DFT results

Q: What does GW (G₀W₀@PBE) give for wurtzite AlSb (P63mc)?
A: The calculated energy gap is 1.58 eV.
Experimentally, AlSb (F-43m) has a band gap of 1.62 eV (300 K).